First-principles data

We ran r²SCAN+rVV10 on Ruddlesden-Popper Sr4Ti3O10 with 2 K for Sr and 2 Ta for Ti in 2 formula units (lowest arrangement found, stress-free, space group C2) (remark: not checked against measurements; the Ruddlesden-Popper cell can't hold tilts that may lower it) and found that its mean K–X distance (X = bonded atom) is 2.752 angstrom, its minimum bond length around K is 2.551 angstrom, its effective number of neighbours coordinating potassium is 8.7, its largest K displacement magnitude u_max from ideal positions is 0.13 angstrom, its mean Sr–X distance (X = bonded atom) is 2.719 angstrom and its minimum bond length around Sr is 2.543 angstrom. We ran r²SCAN+rVV10 on the perovskite phase of KTaO3 ((110) film at 0% biaxial strain, space group Pm-3m) (remark: not checked against measurements) and found that its mean K–X distance (X = bonded atom) is 2.816 angstrom, its minimum bond length around K is 2.816 angstrom, its effective number of neighbours coordinating potassium is 12.0, its largest K displacement magnitude u_max from ideal positions is 0.00 angstrom, its mean Ta–X distance (X = bonded atom) is 1.991 angstrom and its minimum bond length around Ta is 1.991 angstrom.